Simulation summary

HSE06 predicts that HgSeTeZn (space group Cm) has a theoretical band gap of 0.30 eV.